Calculated properties

Rh in Fm-3m, cleavage through a sheet of Cr on Rh sites in the (111) plane, 4.0 Cr per nm² or 1 per 4 primitive cells of the plane, neutral cell, cut between atomic planes 2.19 Å apart by r²SCAN (remark: not checked against measurements; r2SCAN probably overstates the clean faces' magnetism) → change in rigid work of separation per Cr atom relative to the pure crystal 0.08 eV, maximum traction under rigid separation 34.1 GPa, relative change in peak traction with respect to the pure crystal -1.2 %